Compound; System; Theory; Remark; F 1s XPS chemical shift referenced to the F atom bonded to W in the free WF6 molecule [eV]
clean (0001) surface of β-Si3N4; "F atom (in F3W; bonded to W; one of 2 alike) of the adsorbed product of the step WF5* → WF4* + F* (earlier: WF6 dissociates at its bond to F), coverage 0.67 per nm²"; HSE06 ΔSCF on r²SCAN+rVV10 geometries; "not checked against measurements; the surface is metastable, as it has a lower form; the product may have lower forms; less sure, as electrons probably drifted into a level that the hole pulls down"; -3.71